crystal	symmetry	theory	remark	enthalpy of mixing ΔH<sub>mix</sub> from the C2 end members Zn<sub>2</sub>Sn<sub>2</sub>PAs<sub>3</sub> and Zn<sub>2</sub>Sn<sub>2</sub>NAs<sub>3</sub> [meV/atom]
As6 N1 P1 Sn4 Zn4	P1, no. 1	MN15	doubtful: it includes the strain energy of another functional's geometry	16.06